DFT results

With r²SCAN+rVV10, we obtain for C7H6AgN5 [#14] an elastic constant (C44) of 3.1 GPa, an elastic constant (C55) of 18.0 GPa, an elastic constant (C66) of 2.6 GPa, an elastic constant (C15) of 6.7 GPa, an elastic constant (C25) of -1.8 GPa and an elastic constant (C35) of -16.6 GPa. With r²SCAN+rVV10, we obtain for IrTe2S6 [#12] an elastic constant (C46) of -0.1 GPa. Calculations on CsFeS2 [#71] with r²SCAN+rVV10 (remark: elastically unstable) yield an elastic constant (C44) of -1.9 GPa, an elastic constant (C55) of 9.7 GPa and an elastic constant (C66) of 5.5 GPa. With r²SCAN+U, we obtain for Ni2GeO4 [#227] an elastic constant (C11) of 317 GPa, an elastic constant (C12) of 153 GPa and an elastic constant (C44) of 98.1 GPa. With DFT-r2SCAN, we obtain for Y3Pd4 [#148] an elastic constant (C15) of -3.8 GPa. With DFT-r2SCAN, we obtain for BaMgRu2O8 [#147] an elastic constant (C11) of 42.8 GPa, an elastic constant (C12) of -0.3 GPa, an elastic constant (C13) of 20.3 GPa, an elastic constant (C33) of 75.9 GPa, an elastic constant (C44) of 28.0 GPa and an elastic constant (C14) of 3.6 GPa. With DFT-r2SCAN, we obtain for Sc5Mo2 [I4/mmm] an elastic constant (C11) of 184 GPa, an elastic constant (C12) of 24.8 GPa, an elastic constant (C13) of 49.6 GPa, an elastic constant (C33) of 105 GPa, an elastic constant (C44) of 50.1 GPa and an elastic constant (C66) of 26.7 GPa. With DFT-r2SCAN, we obtain for Mo3NiRh4 [#139] an elastic constant (C11) of 388 GPa, an elastic constant (C12) of 232 GPa, an elastic constant (C13) of 219 GPa, an elastic constant (C33) of 414 GPa, an elastic constant (C44) of 161 GPa and an elastic constant (C66) of 203 GPa. With DFT-r2SCAN, we obtain for Sr2PdZn2 [#12] an elastic constant (C46) of 1.9 GPa. With DFT-r2SCAN, we obtain for Ti2Au [#139] an elastic constant (C11) of 231 GPa, an elastic constant (C12) of 73.3 GPa, an elastic constant (C13) of 134 GPa, an elastic constant (C33) of 176 GPa, an elastic constant (C44) of 101 GPa and an elastic constant (C66) of 48.5 GPa. With r²SCAN+rVV10, we obtain for PtTe2F [#12] an elastic constant (C44) of 17.3 GPa, an elastic constant (C55) of 8.1 GPa, an elastic constant (C66) of 32.3 GPa, an elastic constant (C15) of 2.4 GPa, an elastic constant (C25) of -5.6 GPa and an elastic constant (C35) of -17.0 GPa. Calculations on Mg2PdZn6 [C2/m] with DFT-r2SCAN yield an elastic constant (C44) of 7.7 GPa, an elastic constant (C55) of 40.3 GPa, an elastic constant (C66) of 39.2 GPa, an elastic constant (C15) of 9.8 GPa, an elastic constant (C25) of -2.6 GPa and an elastic constant (C35) of 10.3 GPa. Calculations on ordered Ba0.5Sr0.5Sn [#26] with DFT-r2SCAN yield an elastic constant (C11) of 67.9 GPa, an elastic constant (C12) of 19.0 GPa, an elastic constant (C13) of 19.7 GPa, an elastic constant (C22) of 54.2 GPa, an elastic constant (C23) of 21.6 GPa and an elastic constant (C33) of 59.6 GPa. Calculations on La2CuGa10 [#139] with DFT-r2SCAN yield an elastic constant (C11) of 110 GPa, an elastic constant (C12) of 72.5 GPa, an elastic constant (C13) of 45.6 GPa, an elastic constant (C33) of 158 GPa, an elastic constant (C44) of 56.9 GPa and an elastic constant (C66) of 42.7 GPa. With DFT-r2SCAN, we obtain for La2Pt2Ga [#65] an elastic constant (C11) of 94.3 GPa, an elastic constant (C12) of 74.7 GPa, an elastic constant (C13) of 64.3 GPa, an elastic constant (C22) of 132 GPa, an elastic constant (C23) of 55.4 GPa and an elastic constant (C33) of 113 GPa. Calculations on Sr4CaMn2O6S2 [#115] with DFT-r2SCAN yield an elastic constant (C11) of 159 GPa, an elastic constant (C12) of 58.8 GPa, an elastic constant (C13) of 56.1 GPa, an elastic constant (C33) of 138 GPa, an elastic constant (C44) of 18.8 GPa and an elastic constant (C66) of 61.3 GPa.